Simulation summary

compound  symmetry  method  electron density of states mass [m_e]  effective density of conduction states at 300 K [per cm³]  distance to the next conduction band [eV]  hole mass [m_e]  hole density of states mass [m_e]  effective density of valence states at 300 K [per cm³]
NaIn3S5  Pbam  r2SCAN  0.22  2.6e+18  0.41  2.4  6.2  3.9e+20